First-principles data

With LAK on r2SCAN geometries, we obtain for an O atom (bonded to 2 In and 2 Ga; to 1 In and 2 Ga without the defect; 2.66 Å from the defect) at an O vacancy holding two H (charge 0; as two H on metals; the missing O was bonded to 1 In and 2 Ga; nearest metals Ga at 1.9 Å, Ga at 2.0 Å, In at 2.3 Å, In at 3.2 Å and Ga at 3.2 Å) in amorphous In-Ga-O with In:Ga = 3:1 (remark: such values missed their lab check; a learned potential made the glass) a nuclear quadrupole coupling constant C_Q of ¹⁷O of -2.21 MHz.

Calculations on the reaction Si2H6(g) → SiH3* + SiH3* (dissociative adsorption) at the two atoms of one dimer (bare Si and bare Si) on Si0.5Ge0.5(001)-2×1 with co-adsorbed H on surrounding sites (in-plane supercell area 2.46 nm²) with transition-state theory on ωB97M-V//r2SCAN+rVV10 (remark: r2SCAN+rVV10 missed its lab check on barriers; one random arrangement of the alloy) yield a log10 r (r in s⁻¹ per free site), from the gas phase at 1 Torr and 400 °C of 1.9, a log10 r (r in s⁻¹ per free site), from the gas phase at 1 Torr and 600 °C of 1.9, a log10 r (r in s⁻¹ per free site), from the gas phase at 1 Torr and 800 °C of 2.0, a log10 r (r in s⁻¹ per free site), from the gas phase at 1 Torr and 1000 °C of 2.0, a lg(k/s⁻¹), adsorbed state → TS, at 400 °C of 8.5 and a lg(k/s⁻¹), adsorbed state → TS, at 600 °C of 9.3.

Calculations on the electron-impact fragmentation of GaF3(CO) gas into the cation GaF2(CO)⁺ and the atomic anion F⁻ with r2SCAN-D4//ωB97X-D3(BJ) (remark: not checked against measurements) yield a thermochemical reaction threshold ΔE(0 K) of 10.26 eV.

With rev-vdW-DF2, we obtain for an ordered monolayer of the sulfonic acid C4H10O3S (R-SO3H → RSO3* + ½ H2, R = butyl) on (110) face of bare tungsten (remark: not checked against measurements; a small difference, which magnifies errors) a reaction energy per additional molecule as coverage goes from 3.54 to 4.04 nm⁻² (negative if favourable) of -3.1 eV and a reaction energy per additional molecule as coverage goes from 4.04 to 4.72 nm⁻² (negative if favourable) of -3.0 eV.

With r2SCAN meta-GGA, we obtain for WSi2 (space group No. 139) (C11b structure, equibiaxial tension in the (001) plane, out-of-plane stress relaxed) (remark: past the first instability in r2SCAN) an in-plane normal stress in the [100] direction at the highest stress (tensile positive, compressive negative) of 38.6 GPa, an in-plane normal stress perpendicular to [100] at maximum stress (tension positive) of 38.6 GPa, a shortest interatomic distance d(Si–Si) at the highest stress for pairs that were neighbours before straining of 2.44 Å, a largest separation of initially neighboring silicon atoms at the highest stress reached of 2.94 Å, a shortest interatomic distance d(W–Si) at the highest stress for pairs that were neighbours before straining of 2.53 Å and a d_max(W–Si) at peak stress over pairs that are neighbors at zero strain of 2.90 Å.

With HSE06 hybrid DFT, we obtain for w-Al0.75Sc0.25N:(Hf,C) with Hf substituting 4.17% of cations and C substituting 4.17% of anions (σ = 0, single SQS configuration, Al34Sc12Hf2C2N46) (remark: this method missed its lab check) a computed band-gap energy (counting any defect levels) of 3.89 eV.

With HSE06 hybrid DFT, we obtain for Te-alloyed polar Pca2₁ HfO2 with Te on 12.5% of cation sites (no applied stress, random alloy modelled by one Hf28Te4O64 SQS, single-domain, axis convention: 1 the longest axis, 3 parallel to P on the fluorite-referenced branch) (remark: not checked against measurements) a piezoelectric coefficient d31 of -4.2 pm/V, a piezoelectric coefficient d32 of -0.9 pm/V, a piezoelectric coefficient d15 of -7.3 pm/V and a piezoelectric coefficient d24 of 6.0 pm/V.

With r2SCAN+rVV10, we obtain for the reaction B-O + NH3 → B-NH2 + H-O of one molecule with one B-O bond in Si28B6P4O75 model of BPSG with three B and two P for every 14 Si (one scissile bond (1.38 Å, chosen for a low TS), attacked B center bound to 3 O, leaving-group O to 1 B and 1 P at 140° to the scissile bond) (remark: the glass is a bond-switching model; other bonds change too) a zero-point energy correction to the transition-state energy relative to the free gas and the empty glass of 0.14 eV and a ΔE_ZPE for the reaction (starting from the free gas and the empty glass) of 0.10 eV.

Calculations on the reaction Ga* + BCl3(g) → [1 B in Ga's place]* + GaCl3(g) at a top Ga atom (originally bonded to 3 O) on adsorbate-free β-Ga2O3(010) (1.37 nm² slab cell) with ωB97M-V//r2SCAN+rVV10 (remark: not checked against measurements; the surface is metastable, as it has a lower form) yield a reaction energy of the conversion of -2.46 eV.

With scalar-relativistic r2SCAN, we obtain for an isolated neutral F–Ca atom pair (energies in the center-of-mass system, collision at zero impact parameter, lowest state found) (remark: not checked against measurements) a distance of closest approach at 1000 eV of 0.3715 Å and a distance of closest approach at 3000 eV of 0.2277 Å.

With r2SCAN+rVV10 on rescaled rev-vdW-DF2 geometries, we obtain for Al in place of one Rh atom 4.0 Å below the Rh(110) surface (remark: the same calculation in rev-vdW-DF2 missed its lab check on pure metals) an E_f(Al_Rh) with respect to solid Al and Rh of -2.04 eV.

Calculations on HfCl4 + SiH2Cl2 → Hf(SiHCl2)Cl3 + HCl (silylation, gas phase) with ωB97M-V//ωB97X-D3(BJ) (remark: not checked against measurements; the saddle lies below the separated products) yield a singlet TS enthalpy relative to isolated reactants (T = 298 K) of 193.9 kJ mol⁻¹.